Computed values

Compound  Symmetry  Theory  Remark  Result
HfO2: monoclinic HfO2 with 1 N and 1 H added, structure 43bf58  -  r²SCAN  -  net change in energy since the start -0.43 eV
K5AlS4  I222  r²SCAN  -  volume per atom 32 Å3/atom
Cu2B3N3I2  P321  HSE  -  calculated smallest valence-to-conduction band separation at the same k-point 3.37 eV
UWO6  R-3  r²SCAN  -  E_f -2.7 eV atom⁻¹
La3Si2  P4/mbm  GGA-PBE  -  volume per atom 28 Å3/atom
Fe3Si4O10Cl2  P-1  r2SCAN+U+rVV10  -  calculated density 3.65 g/cm³; decomposition energy ΔEd (compound minus competing phases) 12 meV atom⁻¹
Si: silicon with 1 As and 2 Ga added, and 1 Si removed, structure cc8bd9  -  Ours   (PBEsol)  -  net change in energy since the start 0.02 eV
cubic BN crystal with 10^19.1 beryllium atoms per cubic centimeter, grown at 1700 °C and anion share 1 in a hydrogen ambient of 10^−1 bar and subsequently heat-treated at 700 °C  -  HSE (25% exact exchange, 33% in cubic BN)  hydrogen from H2 or its compound with the anion, whichever gives it the lower chemical potential  acceptor ionization energy 0.251 eV